Formula  Symmetry  System  Method  Remark  Result
Rh5RuAl6  Cmmm, No. 65  -  DFT (PBEsol)  -  Debye temperature from elastic constants 544.8 K
ordered Ba0.25Ca0.75Se  Cmmm, No. 65  -  MS-PBEl  doubtful  conduction-band effective mass 0.43 m₀
ordered TaMo0.5W0.5SiC3  Cm, No. 8  +2.4% biaxial strain in the (001) plane  hybrid DFT (HSE06)  -  average volume per atom 12.6 Å³/atom
Ti2Pt2InSb  I-42d, No. 122  -  DFT (PBEsol)  -  average volume per atom 19.4 Å³/atom